{"formula": "amorphous SiO2 terminated with free OH groups at 1.4 per nm²", "case": "etch step (*O)SiF3 + HCl(g) → *OH + SiClF3(g) (HCl breaking the last Si-O back bond; once the site has reacted with 2 HF), initial d(Si-F) = 1.56, 1.57, 1.58 Å and d(Si-O) = 1.59 Å at the reacting Si, 1.59 Å bond broken, cell area 1.45 nm²", "xc": "rev-vdW-DF2//r²SCAN+rVV10", "remark": "r2SCAN+rVV10 missed its lab check on barriers; one patch of a glass that a learned potential made; one site of one small amorphous model; the surface is metastable, as it has a lower form", "activation barrier relative to the adsorbed reactants [eV]": 1.23, "TS energy relative to isolated reactants [eV]": 0.86, "reverse activation barrier with respect to the adsorbed final state [eV]": 0.77, "overall activation barrier including desorption (largest uphill energy difference from any state to a later one) [eV]": 1.23}